Computed values

Neutral antisite Mg on the Se sublattice (next to 1 Mg and 3 Sc) in MgYSc₄Se₈ (R3m) (28-atom cell) was studied in PBEsol, where its average DOS within approximately ±0.4 eV of the Fermi level equals 0.587 states/eV per atom.
Within HSE06, the (010) Pb₃CdSnTe₅ surface (Cm) (4.5 Å film) is found to have a calculated bandgap of 1.72 eV.
Within r2SCAN, ZnTa₂O₆ (C2/m) is found to have an avg. distance from Ta to its 4 NNs of 1.911 Å.
Within MS1, the (100) Sr₂In₃Bi₂ surface (C2/m) (5.6 Å film) is found to have an average DOS within approximately ±0.2 eV of the Fermi level of 0.339 states/eV per atom.
Within PBEsol, the (010) La₃Al₄Ge₂ surface (C2/m) (6.5 Å film) is found to have an average nearest-neighbor distance ⟨dNN⟩ of 2.740 Å, a geometric slab thickness excluding atomic radii of 4.569 Å and a separation of the closest pair of atoms of 2.455 Å.
the (001) Rb₂TcBr₂I₄ surface (C2/m) (12.6 Å film) was studied in r²SCAN+D3(BJ), where its surface energy σ equals 0.17 J/m^2.
Within HSEsol, Nb₂CoSi₂ (C2/m) is found to have an average DOS within approximately ±0.4 eV of the Fermi level of 0.359 states/eV per atom.
Al4Se5S (Cm) was studied in HSE06, where its E_f equals -1.02 eV/atom.
Within r²SCAN+rVV10+SOC, the (10-10) surface of Ti3MoAl2 (P-3m1) (15.4 Å film) is found to have an electron work function of 4.05 eV.
The (100) surface of Hf2TaMoSi2 (Pmn21) (3.5 Å film) was studied in HSE06 (remark: doubtful: it includes the strain energy of another functional's geometry), where its surface energy σ equals 2.69 J/m^2.
A neutral Ag vacancy (site 1 of 2) in Ag4GeSb3Te8 (R-3m) (32-atom cell) was studied in PBEsol, where its average DOS within approximately ±0.4 eV of the Fermi level equals 0.361 states/eV per atom.
Within HISS, neutral antisite P on the Zn sublattice in Pd₅ZnP (P4/mmm) (28-atom cell) is found to have an average DOS within approximately ±0.4 eV of the Fermi level of 0.236 states/eV per atom.
Within BEEF-vdW, the (101) surface of Fe2Pt2Ni3 (I4/mmm) (7.8 Å film) is found to have an electron work function of 4.85 eV.
The (11-20) surface of MgPb3SnS5 (R3m) (4.0 Å film) was studied in SCAN, where its calculated bandgap equals 2.16 eV.
the (010) ScIn₂N₃ surface (Immm) (4.6 Å film) was studied in HSEsol, where its ionisation energy equals 4.64 eV.
Within PET-MAD-S 1.6 (machine-learned potential), PtAl₄Ge (P4/mmm) is found to have an elastic constant C44 of 61.19 GPa, a Poisson's ratio from the Hill-averaged bulk and shear moduli of 0.281, a longitudinal sound velocity vl (polycrystalline) of 5.276 km/s, an aggregate shear-wave velocity VS of 2.913 km/s and a θD from elastic constants of 371.2 K.
Ti₂Ru (Cmcm) was studied in PBEsol, where its average DOS within approximately ±0.4 eV of the Fermi level equals 0.791 states/eV per atom.
Si-site Sn in cubic inverse perovskite Ca₃SiO (1 in 7) was studied in r2SCAN, where its a-axis length equals 4.714 Å, its average distance from the dopant site to its 12 nearest neighbors equals 3.369 Å and its ΔV_atom/V_atom equals 1.140 %.
the (110) ZrAg₂In surface (P4mm) (9.0 Å film) was studied in MS-PBEl, where its calculated bandgap equals 0.00 eV.
A two-dimensional (2D) nanosheet of YZnPS (R-3m) (2 layers) was studied in r²SCAN+D3(BJ), where its ionisation energy equals 6.49 eV.
Within r²SCAN+rVV10, a neutral missing Zn atom (site 1 of 3) in Ca₂Zn₄InGa₃ (P-4m2) (30-atom cell) is found to have an average DOS within approximately ±0.4 eV of the Fermi level of 0.348 states/eV per atom.
Within PBEsol, MgZnSn₂Te₄ (Fmm2) is found to have a volume per atom of 37.0 Å^3/atom.
The (11-20) surface of Co2NiCu3 (P3m1) (7.4 Å film) was studied in vdW-DF-cx (remark: doubtful: it includes the strain energy of another functional's geometry), where its surface energy σ equals 2.73 J/m^2.
LaPtAuSi2 (P4/nmm) was studied in optB86b-vdW, where its calculated bandgap equals 0.00 eV.
the (100) Mg₂InBi surface (Pmmn) (8.0 Å film) was studied in r²SCAN+D4+SOC (remark: doubtful: the k-mesh, or the interpolation on it, may be too coarse), where its electron work function equals 3.62 eV.
Within PBEsol, CaLaFe2O6 (R32) is found to have an average DOS within approximately ±0.4 eV of the Fermi level of 0.419 states/eV per atom, an electron spin polarization in an energy window around EF of -57.48 % and a largest atomic spin magnetic moment of 2.655 μ_B.
Within HISS, Cd substituting for Al (site 1 of 2) in Ba2AlTaO6 (R-3m) (1 in 4) (remark: doubtful: the run may have ended in a false, metastable or unconverged electronic or spin state) is found to have a calculated largest energy gap near the Fermi level of 4.854 eV, a calculated energy gap between occupied and unoccupied states of 0.000 eV and a largest atomic spin magnetic moment of 0.366 μ_B.
Hf₅Zn₂Ga (I4/mmm) was studied in r2SCAN, where its volume per atom equals 18.8 Å^3/atom.
Within r²SCAN+SOC, ZrS (P4/nmm) is found to have an average DOS within approximately ±0.4 eV of the Fermi level of 0.592 states/eV per atom.
Within HSE06, the (001) La₂Sb surface (Pnma) (10.5 Å film) (remark: doubtful: it includes the strain energy of another functional's geometry) is found to have a surface energy σ of 0.83 J/m^2.
Within PBEsol+DMFT, Ti-site Si in ilmenite-type NiTiO₃ (1 in 8) (remark: not the ground state) is found to have a largest screened d-shell local moment in the paramagnetic phase of 1.853 μ_B and a highest instantaneous on-site magnetic moment of the d electrons of 1.896 μ_B.
Sr2ZrAlO6 (Fm-3m) was studied in LDA, where its average DOS within approximately ±0.4 eV of the Fermi level equals 0.487 states/eV per atom.